First-principles data

CaZn2PBr3 (Pm) was studied in DFT-r2SCAN, where its ΔH_f equals -1.20 eV per atom.

Within DFT-HSE06, ScSb3STe5 (R3m) (remark: doubtful: it includes the strain energy of another functional's geometry) is found to have a ΔH_f of -0.44 eV per atom.